Simulation summary

At the r2SCAN+rVV10 shifted to the HSE06 gap level, C14H11Br2N3O2 in P-1, triclinic shows a refractive index at 589 nm in a direction 26° from the a axis of 1.66, a refractive index n at 49° from [010] (λ = 589 nm) of 1.91 and a principal refractive index at 589 nm (axis inclined 33° to c) of 2.07.

According to DFT-r2SCAN, ScMgAu in P-62m, hexagonal has a bulk modulus of 86 GPa.